Formula  Space group  Case  Method  Calculated smallest direct gap [eV]
GeRb$_2$S$_3$  C2/m, no. 12  +4.5% (001) biaxial strain, out-of-plane dimension fixed  DFT (PBEsol)  2.296